Within r²SCAN ΔSCF on r²SCAN+rVV10 geometries, a Si atom (bonded to 2 H and 2 Cl, and to O of the surface) of intact adsorbed SiH2Cl2 on hydroxylated α-Al<sub>2</sub>O<sub>3</sub> (0001) facet with bridge-bonded OH at a surface concentration of 15.3/nm² (coverage = 0.73/nm2) (remark: its lab check passed, but had no case like this; a bond of the surface opens) is found to have a Si 2p3/2 binding energy (referenced to the vacuum level of the adsorbate-free surface, calibrated to one measured line) of 106.35 eV.
A Si atom (in C8H11O2Si; bonded to 2 O and C, and to O of the surface) of the adsorbed product of the step O-H* + SiPh(OMe)3 → O-SiPh(OMe)2* + MeOH on amorphous SiO<sub>2</sub> surface with OH at an areal density of 4.1 nm⁻² (coverage = 0.69/nm2) was studied in PBEsol ΔSCF on r²SCAN+rVV10 geometries (remark: its lab check passed, but had no case like this; one small patch, and a learned potential made the glass; the surface is metastable, as it has a lower form; the product may have lower forms), where its Si 2p3/2 binding energy (referenced to the vacuum level of the adsorbate-free surface, calibrated to one measured line) equals 107.64 eV and its ΔBE(Si 2p3/2) vs. the substrate peak equals -0.95 eV.
A surface Si atom (bonded to H and 3 Si; 1.5 Å below the adsorbate-free surface's top heavy atom) beside reacted SiHMe3 (split into C3H9FSi (with F from the slab, with no bond to the surface) and H (on Si)) on Si(100)-(2×1), with one F on each dimer atom (coverage 0.85 per nm²) was studied in PBEsol ΔSCF on r²SCAN+rVV10 geometries (remark: its lab check passed, but had no case like this; other products may be lower), where its Si 2p3/2 binding energy (referenced to the vacuum level of the adsorbate-free surface, calibrated to one measured line) equals 105.75 eV and its ΔBE(Si 2p3/2) vs. the substrate peak equals 0.11 eV.
A Si atom (in C3H9Si; bonded to 3 C, and to O of the surface) of the adsorbed product of the step O-H* + SiMe3(NMe2) → O-SiMe3* + HNMe2 on hydroxylated cubic bixbyite In<sub>2</sub>O<sub>3</sub>(111) (3.4 bridging OH/nm²) (coverage = 0.56/nm2) was studied in HSE06 ΔSCF on r²SCAN+rVV10 geometries (remark: its lab check passed, but had no case like this; the product may have lower forms), where its Si 2p3/2 binding energy (referenced to the vacuum level of the adsorbate-free surface, calibrated to one measured line) equals 104.90 eV.
A surface Si atom (bonded to 4 Ni and Si, and to N of the adsorbate; level with the adsorbate-free surface's top heavy atom) beside intact adsorbed N2H4 on clean NiSi(010) slab (Miller indices referred to the Pnma cell with b shortest) (coverage = 0.89/nm2) was studied in RPBE ΔSCF on r²SCAN+rVV10 geometries (remark: its lab check passed, but had no case like this; the thin slab distorts; the surface is metastable, as it has a lower form; at best metastable, as a reacted form is lower), where its Si 2p3/2 core-level binding energy relative to E<sub>F</sub> (calibrated against one experimental peak) equals 99.87 eV and its ΔBE(Si 2p3/2) vs. the substrate peak equals 0.19 eV.
A Si atom (bonded to 3 Rh of the surface) of the adsorbed product of the step SiH3* → SiH2* + H* (earlier: SiH4 dissociates at its bond to H) on Rh(111) (clean surface) (coverage = 1.01/nm2) was studied in PBEsol ΔSCF on r²SCAN+rVV10 geometries (remark: its lab check passed, but had no case like this; two H had left the Si atom beforehand, which the equation doesn't show; the product may have lower forms), where its Si 2p3/2 core-level binding energy relative to E<sub>F</sub> (calibrated against one experimental peak) equals 98.87 eV.
A surface Si atom (bonded to 3 C, and to O of the adsorbate; level with the adsorbate-free surface's top heavy atom) beside reacted atomic O (turned into OH (with H from the slab, on Si)) on 4H-SiC(0001), with one H on each top Si atom (coverage 1.02 per nm²) was studied in HSE06 ΔSCF on r²SCAN+rVV10 geometries (remark: other products may be lower), where its Si 2p3/2 binding energy (referenced to the vacuum level of the adsorbate-free surface, calibrated to one measured line) equals 106.03 eV and its ΔBE(Si 2p3/2) vs. the substrate peak equals 0.39 eV.
Within r²SCAN ΔSCF on r²SCAN+rVV10 geometries, a surface Si atom (bonded to 3 Co and 3 Si, and to Cl of the adsorbate; 0.1 Å below the adsorbate-free surface's top heavy atom) beside reacted SiMe2Cl2 (split into C2H6ClSi (on Co) and Cl (on Co and Si)) on CoSi<sub>2</sub>(111) (bare, Si-Co-Si termination) (coverage = 0.91/nm2) (remark: its lab check passed, but had no case like this; other products may be lower) is found to have a Si 2p3/2 core-level binding energy relative to E<sub>F</sub> (calibrated against one experimental peak) of 99.51 eV, a ΔBE(Si 2p3/2) vs. the substrate peak of 0.12 eV, an initial-state contribution to the Si 2p3/2 core-level shift relative to the substrate peak of 0.24 eV and a ΔBE_final(Si 2p3/2) vs. substrate peak of -0.12 eV.
A surface Si atom (bonded to 3 Ge, and to Si of the adsorbate; 0.1 Å above the adsorbate-free surface's top heavy atom) beside the adsorbed product of the step Si-H* + SiMe3(NMe2) → Si-SiMe3* + HNMe2 on hydrogen-passivated Si<sub>0.5</sub>Ge<sub>0.5</sub>(100)-2×1 surface (one H on each dimer atom) (coverage = 0.82/nm2) was studied in HSE06 ΔSCF on r²SCAN+rVV10 geometries (remark: its lab check passed, but had no case like this; one random arrangement of the alloy; the product may have lower forms), where its Si 2p3/2 binding energy (referenced to the vacuum level of the adsorbate-free surface, calibrated to one measured line) equals 103.88 eV and its ΔBE(Si 2p3/2) vs. the substrate peak equals -0.12 eV.
Within r²SCAN ΔSCF on r²SCAN+rVV10 geometries, a surface Si atom (bonded to 3 N, and to C of the adsorbate; 0.2 Å below the adsorbate-free surface's top heavy atom) beside intact adsorbed RuCp2 on bare β-Si<sub>3</sub>N<sub>4</sub> (0001) surface (coverage = 0.67/nm2) (remark: its lab check passed, but had no case like this; the surface is metastable, as it has a lower form; partly dissociated, with a bond stretched by over 18%) is found to have a Si 2p3/2 binding energy (referenced to the vacuum level of the adsorbate-free surface, calibrated to one measured line) of 106.59 eV, a ΔBE(Si 2p3/2) vs. the substrate peak of -0.22 eV, an initial-state contribution to the Si 2p3/2 core-level shift relative to the substrate peak of -0.03 eV and a ΔBE_final(Si 2p3/2) vs. substrate peak of -0.19 eV.
Within PBEsol ΔSCF on r²SCAN+rVV10 geometries, a surface Si atom (bonded to 4 Ti and 3 Si, and to Si of the adsorbate; level with the adsorbate-free surface's top heavy atom) beside reacted SiH2(NHtBu)2 (split into C8H21N2Si (on Si and Ti) and H (on Si)) on bare C54-phase TiSi<sub>2</sub>(001) (coverage = 0.64/nm2) (remark: its lab check passed, but had no case like this; the thin slab distorts; the surface is metastable, as it has a lower form; other products may be lower) is found to have a Si 2p3/2 core-level binding energy relative to E<sub>F</sub> (calibrated against one experimental peak) of 99.39 eV and a ΔBE(Si 2p3/2) vs. the substrate peak of 0.23 eV.
Within HSE06 ΔSCF on r²SCAN+rVV10 geometries, a Si atom (in H8NSi3; bonded to 3 H and N; one of 2 alike) of reacted trisilylamine (split into H8NSi3 (on O) and H (on Ga)) on amorphous InGaZnO4 with 6.9 OH per nm² (coverage 0.86 per nm²) (remark: its lab check passed, but had no case like this; one small patch, and a learned potential made the glass; the surface is metastable, as it has a lower form; other products may be lower) is found to have a Si 2p3/2 binding energy (referenced to the vacuum level of the adsorbate-free surface, calibrated to one measured line) of 105.97 eV.